InGaZnO4 in a low-density amorphous state at 5.53 g/cm³, Ga atom (bonded to 4 O at 1.81 to 1.90 Å), sample 6, generated by quenching, no defect introduced | HSE06 on r2SCAN geometries (remark: such values missed their lab check; a learned potential made the glass; the sign means little, as η is near 1) | C_Q (e²qQ/h) of ⁷¹Ga 21.0 MHz